Task: estimate the HSE06 result for Si4CGe3 (P-4m2).
Answer: density of states within about 0.4 eV of the Fermi level 0.030 states/eV per atom

Task: estimate the r2SCAN result for a neutral La-site vacancy (V_La) in tetragonal La₂Cu₃PtGe₄ (P-4m2) (30-site supercell).
Answer: density of states within about 0.4 eV of the Fermi level 0.458 states/eV per atom

Task: estimate the PET-MAD-S 1.6 (machine-learned potential) result for Sb substituting for Ge in Pt3Ge2Si2 (P-1) (1 in 10).
Answer: substitution energy 0.43 eV

Q: What does SevenNet-0 (machine-learned potential) give for a neutral In-on-Sb antisite (site 1 of 2) in In4Sb3Se (I-42m) (32-atom cell, from the pure elements)?
A: The defect formation energy is 0.74 eV.

Task: estimate the LDA result for monoclinic HfPt₃S₂Se₆ (Cm).
Answer: calculated gap between filled and empty levels 0.077 eV

Task: estimate the PBEsol result for orthorhombic Ba₄Cu₄P₂SbAs (Imm2).
Answer: mean distance from Sb to its 3 nearest neighbours 2.545 Å

Q: What does HSE06 give for the (010) surface of monoclinic Mg₂Zn₃S₄Se (Cm) (5.9-Å-thick slab)?
A: The surface energy is 0.53 J/m2.

Task: estimate the MS-B86bl result for the (100) surface of tetragonal Ta₂NbSi₂ (P4/mbm) (10.0-Å-thick slab).
Answer: work function 4.33 eV

Task: estimate the PBEsol result for rhombohedral AgNi₂AsO₆ (R3).
Answer: largest spin moment on one atom 1.394 μB

Q: What does MACE-MPA-0 (machine-learned potential) give for orthorhombic TaAsTe (Immm)?
A: The volume is 20.8 Å³/atom.

Q: What does HISS give for Cs2Fe4SbP3 (Amm2)?
A: The calculated band gap is 0.00 eV.

Task: estimate the HSE06 result for the (010) surface of orthorhombic Hf₂ZrCoCu₂Al₃ (Amm2) (22.3-Å-thick slab).
Answer: work function 3.48 eV